GW (G₀W₀@LDA) gives B3 BeTe (at 2 GPa) a calculated band gap of 2.7 eV. Experimentally, BeTe (F-43m) at ambient pressure has a band gap of 2.8 eV.
DFT (LDA) gives GaBAs2 (P-4m2, #115) (+1.2% biaxial strain in the (001) plane) a calculated band gap of 0.4 eV.
DFT-HSE06 gives ZnTe a calculated band gap of 2.2 eV. As measured, it has a band gap of 2.25 eV (sphalerite, at Γ).
PBE0@PBE predicts that ZrPtGe (F-43m, #216) (+2% biaxial strain in the (111) plane, other dimensions held) has a calculated band gap of 1.9 eV.
DFT (LDA) gives wurtzite BP (P63mc) a calculated band gap of 0.9 eV. In the lab, BP (zincblende, F-43m) shows a band gap of 2.1 eV (300 K).
HSE06@PBE predicts that Cd2SeS (Cm, #8) has a calculated band gap of 1.7 eV.
HSE06@PBE gives B3 BeSe (at 6 GPa) a calculated band gap of 3.3 eV. Experimentally, BeSe (F-43m) at ambient pressure has a band gap of 4.0 eV.
DFT (LDA) predicts that wurtzite InN (P63mc) (-2.4% biaxial strain in the (0001) plane, other dimensions held) has a calculated band gap of 0.0 eV. Measurements on unstrained InN (P63mc) find a band gap of 0.7 eV (approximate).
GW (G₀W₀@PBE) predicts that antifluorite Na2O (at 7.5 GPa) has a calculated band gap of 4.5 eV.
DFT-HSE06 gives Cu3AgI4 (P-43m, #215) a calculated band gap of 2.6 eV.
DFT (LDA) predicts that Li (Im-3m) (-2.25% biaxial strain in the (111) plane) has a calculated band gap of 0.0 eV. Experiment gives unstrained Li (bcc, Im-3m) a band gap of 0 eV (a metal, no gap).
GW (G₀W₀@PBEsol) predicts that Li2ZrN2 (P-3m1, #164) (-1.6% biaxial strain in the (0001) plane) has a calculated band gap of 2.5 eV.